Calculated properties

With GGA-PBEsol, we obtain for a-Ti30Si45O25 (liquid-quenched) (remark: its elements have begun to separate, so it may depend on the cell's size; a learned potential made the glass) a typical O–O nearest-neighbor distance of 2.56 angstrom, an O-to-closest-Ti separation (typ.) of 1.91 angstrom, an O-to-closest-Si separation (typ.) of 2.98 angstrom, a typical Ti–Ti nearest-neighbor distance of 2.93 angstrom, a Ti-to-closest-Si separation (typ.) of 2.57 angstrom and a typical Si–Si nearest-neighbor distance of 2.38 angstrom.